Simulation summary

Crystal, Case, Functional, Remark, Result
Br-passivated 2×1 Si(100) surface with each dimer atom capped by a single Br, "one impact of a neutral 75 eV Ar atom, perpendicular impact 0.1 Å from the topmost atom (Br), trajectory 0.10 Å from Br at +2.1 Å relative to the top and 0.70 Å from Si at the top, substrate T = 0 K", r2SCAN molecular dynamics, "not checked against measurements; the slab is thin for this impact; one trajectory, not a mean", kinetic energy of the reflected Ar 11.52 eV; share of its energy that the reflected Ar keeps 15.4 %; exit angle of the reflected Ar (from the normal) 19 degrees; scattering angle of the reflected Ar (from its incident direction) 161 degrees
bare TiN(100), "one impact of a neutral 15 eV Ar atom, incident along the normal, on a line that passes 1.08 Å from N at the top and 1.12 Å from Ti 0.2 Å below the top, slab at 0 K", r2SCAN molecular dynamics, "not checked against measurements; one trajectory, not a mean", kinetic energy of the reflected Ar 3.96 eV; share of its energy that the reflected Ar keeps 26.4 %; exit angle of the reflected Ar (from the normal) 16 degrees; scattering angle of the reflected Ar (from its incident direction) 164 degrees
adsorbate-free MgO(100), "one impact of a neutral 50 eV Ar atom, incident along the normal, on a line that passes 0.62 Å from O at the top and 1.48 Å from Mg at the top, slab at 0 K", r2SCAN molecular dynamics, "not checked against measurements; one trajectory, not a mean", kinetic energy of the reflected Ar 1.47 eV; share of its energy that the reflected Ar keeps 2.9 %; exit angle of the reflected Ar (from the normal) 13 degrees; scattering angle of the reflected Ar (from its incident direction) 167 degrees; kinetic energy of the Mg ejected from the front 1.74 eV; exit angle of the Mg ejected from the front (from the normal) 74 degrees
surface-fluorinated monoclinic HfO₂(1̄11) (F areal density 18.3 nm⁻²), "one impact of a neutral 50 eV Ar atom, incident along the normal, on a line that passes 1.88 Å from F 1.8 Å above the top and 1.18 Å from F 1.2 Å above the top, slab at 0 K", r2SCAN molecular dynamics, "not checked against measurements; one trajectory, not a mean", kinetic energy of the reflected Ar 2.43 eV; share of its energy that the reflected Ar keeps 4.9 %; kinetic energy of the F ejected from the front 2.27 eV; exit angle of the F ejected from the front (from the normal) 4 degrees; exit angle of the reflected Ar (from the normal) 37 degrees; scattering angle of the reflected Ar (from its incident direction) 143 degrees